Calculated properties

aqueous species Bi(C2H7O7P2)(H2O)7²⁺, dodecahedral, singlet, ligand bound by 1 phosphoryl O, protonated at alcohol O and phosphoryl O ×3; ligand, in any protonation state: 1-hydroxyethane-1,1-diphosphonate / ωB97M-V/SMD//B3LYP-D4 with no outer waters / intrinsic atomic orbital partial charge on bismuth 1.83 e / summed intrinsic-atomic-orbital charge over the 1-hydroxyethane-1,1-diphosphonate ligand -0.56 e / ⟨q_IAO⟩ of the H₂O ligands 0.10 e / IAO partial charge of the most positively charged hydrogen atom 0.449 e